First-principles data

compound	symmetry	functional	reflectance (450 nm) [%]	reflectance (550 nm) [%]	reflectance (633 nm) [%]	reflectance (650 nm) [%]
Cu3Sb2	Ibam	r²SCAN	55	61	70	71